{"compound": "Li2NiP2", "space_group": "P4/mbm", "method": "r2SCAN", "Ni 3d PDOS at EF (states/eV/Ni atom)": 0.56, "P 3p PDOS at EF (states/eV/P atom)": 0.33}
{"compound": "ZnBe3Te4", "space_group": "P-43m", "method": "r2SCAN", "K/μ": 1.55, "compressional wave velocity [km s⁻¹]": 4.51, "vt [km s⁻¹]": 2.65, "Debye-averaged speed of sound [km s⁻¹]": 2.94, "Debye characteristic temperature [K]": 303, "minimum lattice thermal conductivity κ_min [W m-1 K-1]": 0.65}
{"compound": "Y3Ru2Al9", "space_group": "Immm", "system": "99Ru Mössbauer spectroscopy", "method": "r2SCAN", "Ru isomer shift relative to Ru metal [mm/s]": -0.38, "Ru Mössbauer quadrupole coupling constant e²qQ [mm/s]": -0.38, "EFG tensor eigenvalue Vzz for Ru [×10²¹ V/m²]": -4.84, "EFG asymmetry parameter η at the Ru site": 0.75}
{"compound": "VFe4", "space_group": "I4/m", "method": "r2SCAN", "ρ × λ (worst axis) [×10⁻¹⁶ Ω m²]": 14.7, "transport spin polarization [%]": 16}
{"compound": "La2ScMg3", "space_group": "P4/mmm", "method": "r2SCAN", "maximum sphere-projected spin moment [Bohr magnetons]": 0.15}
{"compound": "CsGa3I8", "space_group": "C2/m", "method": "r2SCAN+rVV10", "energy above the ground-state hull [meV atom⁻¹]": 58, "E_coh per atom [eV per atom]": 2.51, "density [g/cm³]": 4.16, "E_form (SOC) [eV per atom]": -0.702}
{"compound": "CsPbVS4", "space_group": "P21/m", "method": "r2SCAN+rVV10", "minimum vanadium–sulfur bond distance d_min [angstrom]": 2.14, "minimum lead–sulfur bond distance d_min [angstrom]": 2.89, "minimum cesium–sulfur bond distance d_min [angstrom]": 3.48}
{"compound": "α-rhodium sesquioxide", "experimental value": "band gap 1.4 eV (I); Rh2O3 (III, Pbca): band gap 1.2 eV", "method": "GW (G₀W₀@r2SCAN)", "calculated Eg (direct) [eV]": 1.80, "quasiparticle renormalization factor Z at the VBM": 0.70, "quasiparticle renormalization factor Z at the CBM": 0.71, "calculated Eg^SOC [eV]": 1.62, "calculated minimum vertical band gap in the presence of SOC [eV]": 1.79}